Computed values

According to PBE0-D3(BJ), gaseous Hf(SiH3)(OMe)3 has a magnitude of the dipole moment of 3.99 D, a HOMO energy level of -6.67 eV, a theoretical H-L gap of 6.20 eV, a vibrational zero-point energy of 388.5 kJ/mol, an absolute entropy at 298 K (standard state) of 538 J/(mol K) and a harmonic vibrational frequency of the most intense IR band of 1219 cm⁻¹.

According to scalar-relativistic r2SCAN, a single gas-phase pair of neutral I and Cs atoms (lowest state found, a positive value means Cs is the positive end of the dipole) has a dipole moment with the atoms 1.4 Å apart of 1.38 D, a dipole moment with the atoms 1.5 Å apart of 0.37 D, a dipole moment with the atoms 1.6 Å apart of 0.50 D, a dipole moment with the atoms 1.8 Å apart of 0.33 D, a dipole moment with the atoms 2 Å apart of 2.28 D and a dipole moment with the atoms 2.2 Å apart of 4.11 D.

According to rev-vdW-DF2, gaseous MnC5O5, the monomer of Mn2(CO)10 (from the crystal with space group C2/c, 2 formula units per primitive cell) has a net dipole moment of 0.77 D and a lowest harmonic frequency ω_min of 36 cm⁻¹.

According to PBE0-D3(BJ), gaseous Sb(NCO)3 has a magnitude of the dipole moment of 3.83 D, a HOMO energy level of -8.60 eV, a theoretical H-L gap of 6.68 eV, a vibrational zero-point energy of 104.8 kJ/mol, an absolute entropy at 298 K (standard state) of 458 J/(mol K) and a harmonic vibrational frequency of the most intense IR band of 2326 cm⁻¹.